DFT results

crystal & symmetry & system & method & remark & result \\
\hline
Pd2AsTe & P-6m2 & (11-20) surface, 7.9 Å film & PBEsol & - & density of electronic states g(E) within roughly 0.2 eV on either side of the Fermi level 0.469 states/eV per atom \\
tetragonal AgSc2Zr2 & I4/mmm, tetragonal & Va_Ag^{×}, 25 atoms per supercell, pure elements as reference & MS-B86bl & doubtful: it includes the strain energy of another functional's geometry & formation energy E_f 1.35 eV \\
BaCaGeS4 & P21/m & - & HISS & - & calculated widest gap in the density of states around EF 3.925 eV; calculated E_LUMO − E_HOMO 3.925 eV \\
LaGe5 & Immm & Sn substituting for Ge (10-fold site), 1 in 20 & PET-MAD-S 1.6 (machine-learned potential) & - & ΔE_sub 0.03 eV \\
CsCo2S2 & I4/mmm & (101) surface, 10.7 Å film & MVS & - & vacuum work function 3.85 eV \\
tetragonal Pt9Sc2V & P4/mmm, tetragonal & Va_Pt^{×} (site 2 of 4), 24 atoms per supercell, pure elements as reference & PBEsol & - & formation energy E_f 1.93 eV \\
monoclinic AgNiO2(0 0 1) & C2/c, monoclinic & 9.9 Å thick layer & LDA & doubtful: it includes the strain energy of another functional's geometry & surface energy γ 1.04 J m⁻² \\
Fe3PtNi2 & P4/mmm & (110) surface, 3.6 Å film & PBEsol+DMFT & - & largest paramagnetic-state d-shell local moment at long times 2.840 Bohr magnetons; maximum short-time (τ = 0) d-shell moment 2.962 Bohr magnetons \\
orthorhombic Al2As3Ga(1 1 0) & Cmc2_1, orthorhombic & 12.0 Å thick layer & HSE06 & - & electron affinity χ 3.61 eV \\
rhombohedral Se2V & R3m, rhombohedral & nanosheet, 2-layer slab & r2SCAN+rVV10 & doubtful & ionization potential (IP) 5.54 eV \\
orthorhombic As2Au3Ba6Sb & Immm, orthorhombic & - & PBEsol & doubtful & total (electronic + ionic) dielectric constant 35.1 \\
LaMn2Al2C & P4/mmm & neutral Al vacancy, 24-atom cell, from the pure elements & SCAN+rVV10 & doubtful: it includes the strain energy of another functional's geometry & formation energy E_f 1.39 eV \\
monoclinic Au2Pd6Pt(1 0 0) & C2/m, monoclinic & 4.2 Å thick layer & PBEsol & - & vacuum work function 5.08 eV \\
triclinic As3Cd2PPbSn & P1, triclinic & - & WC & - & formation energy referenced to the C2 phases of Cd2Sn2PAs3 and Cd2Pb2PAs3 0.139 meV/atom \\
Nb2Pd4InGa & Pmmm & Li substituting for Pd, 1 in 16 & HSE12s & - & density of electronic states g(E) within roughly 0.4 eV on either side of the Fermi level 0.523 states/eV per atom \\
tetragonal Al4IrNi2Rh(1 1 0) & P4/mmm, tetragonal & 10.4 Å thick layer & r2SCAN & - & calculated band-gap energy 0.00 eV \\
orthorhombic Cd2SeTe(0 1 0) & Pmc2_1, orthorhombic & 7.7 Å thick layer & PBEsol & - & electron affinity χ 4.25 eV \\
tetragonal Mo4Ta3Ti & P4/mmm, tetragonal & Mo_Ti^{×}, cell size N_atoms = 32 & r2SCAN & - & average outward displacement of the defect's nearest neighbors -0.027 angstrom; largest displacement of a host atom 0.028 angstrom \\
rhombohedral C5Ti3VW & R3m, rhombohedral & - & PBEsol & - & density of electronic states g(E) within roughly 0.4 eV on either side of the Fermi level 0.362 states/eV per atom \\
Ca2Pt3CuGa4 & P-4m2 & neutral Ca-on-Pt antisite (4-fold site), 30-atom cell, from the pure elements & PBEsol & - & formation energy E_f 2.29 eV \\
monoclinic BaCuFeGa5 & C2/m, monoclinic & - & HSE06 & - & calculated band-gap energy 0.00 eV \\
rhombohedral AsBa2Pt6Si & R-3m, rhombohedral & - & PBEsol & without LO-TO splitting & highest optical phonon frequency at Γ 439 cm^-1 \\
trigonal AgAl2Co(10-10) & P-3m1, trigonal & 9.8 Å thick layer & PBEsol & - & vacuum work function 4.24 eV \\
orthorhombic Pt2Ta(0 0 1) & Cmcm, orthorhombic & 9.5 Å thick layer & PBEsol & - & surface energy γ 2.09 J m⁻² \\
tetragonal Ir5MoV4 & P4/mmm, tetragonal & - & PBEsol & - & atomic volume 13.7 Å3/atom \\
TiS3 & P21/m & Sc substituting for Ti, 1 in 8 & r2SCAN+D3(BJ) & - & lattice parameter along the a axis 5.000 angstrom; unit cell dimension b 3.400 angstrom; cell parameter along the c axis 8.851 angstrom; mean distance between the dopant and its 8 nearest neighbours 2.625 angstrom; volumetric strain based on volume per atom 1.578 % \\
orthorhombic SiSn & Pmna, orthorhombic & - & HSE06 & doubtful: it includes the strain energy of another functional's geometry & formation enthalpy 0.14 eV per atom \\
HfPo & P63/mmc & (10-10) surface, 6.4 Å film & HSE06 & doubtful: it includes the strain energy of another functional's geometry & surface energy γ 0.03 J m⁻² \\
tetragonal As4GeSnZn2(1 0 0) & I-4, tetragonal & 11.5 Å thick layer & PBEsol & - & electron affinity χ 4.55 eV \\
Hf3ZrS2Se6 & P3m1 & Br substituting for S (site 1 of 2), 1 in 8 & HSE06+D3(BJ) & doubtful: it includes the strain energy of another functional's geometry & ΔE_sub 0.65 eV \\
YAsSe & Pnma & (010) surface, 5.8 Å film & PBEsol & - & vacuum work function 4.69 eV \\
Al2MnWO8 & Cmmm & - & AM05+U & - & largest local magnetic moment (spin contribution) 3.056 Bohr magnetons \\